Computed values

| Crystal | Space group | Case | expt. | Functional | Remark | Result |
|---|---|---|---|---|---|---|
| GaIn2As2Sb | I-4m2 | - | - | MACE-MPA-0 (machine-learned potential) | - | C44 30.45 GPa; ν_VRH 0.311; Vickers hardness predicted by an empirical model 3.171 GPa; polycrystalline P-wave velocity 3.801 km/s; transverse elastic wave velocity in the polycrystal 1.990 km/s; Debye characteristic temperature from elastic data 213.8 K |
| rock-salt magnesium selenide | Fm-3m | - | MgSe (zinc blende, F-43m): band gap 4.05 eV (300 K) | HSE | - | computed width of the largest electronic gap close to EF 2.645 eV; computed E_LUMO − E_HOMO 2.645 eV |
| Zr6B3N2 | C2/m | - | - | revTPSS | doubtful: it includes the strain energy of another functional's geometry | formation energy -1.0 eV per atom |
| NbTa2C3(001) surface | Cmcm | 4.4 Å film | - | GGA-PBEsol | - | density of states N(E) averaged over approximately EF ± 0.2 eV 0.354 states/eV per atom |
| Mo2SeTe3 | Cm | sheet, 1 layer | - | HSE | - | electron effective mass m* 0.54 m_e |
| Tl2RbCsI4 | P2/m | neutral cesium on the rubidium site (Cs(Rb)), 32-atom cell, from the pure elements | - | HSE | doubtful: it includes the strain energy of another functional's geometry | defect formation enthalpy ΔHf -0.1 eV |
| K2WO3S | P-1 | Ta substituting for W, 1 in 4 | - | GGA-PBEsol | - | computed width of the largest electronic gap close to EF 2.458 eV; computed E_LUMO − E_HOMO 0.623 eV |
| RhIrW(010) surface | P2_1/m | 8.7 Å film | - | HSE | - | computed band gap 0.0 eV |
| TaPd5Zn4 | P4/mmm | (110) surface, 6.0 Å film | - | HSE | - | work function 4.3 eV |
| In2PAs | R3m | silicon at the phosphorus position (Si(P)) (site 1 of 4), 1 in 12 | - | HSE | - | computed width of the largest electronic gap close to EF 0.642 eV; computed E_LUMO − E_HOMO 0.000 eV |
| Zn3NiRh2(10-10) surface | P-3m1 | 10.8 Å film | - | HSE | - | computed band gap 0.0 eV |
| Ti3FeIr2 | P4/mmm | (110) surface, 6.2 Å film | - | r2SCAN+rVV10 | - | density of states N(E) averaged over approximately EF ± 0.2 eV 0.699 states/eV per atom; spin polarisation of the electronic states near the Fermi level -28.37 %; highest spin moment of any atom 2.955 Bohr magnetons |